Calculated properties

Within DFT-PBEsol, a 2D form of chromium antimony trisulfide (CrSbS₃) (under an in-plane biaxial strain of -1.2%) is found to have a DOS near EF (about ±0.2 eV) of 0.397 states/eV per atom, a spin polarization near the Fermi level of 80.29 %, a largest single-site spin moment (m_max) of 2.694 μB, a strain energy per atom of 2.106 meV atom⁻¹ and a mean normal membrane stress (tension positive) of -0.905 N/m.
Ta3Ga (Pm-3n) was studied in DFT-PBEsol, where its cell volume per atom equals 17.0 A^3/atom.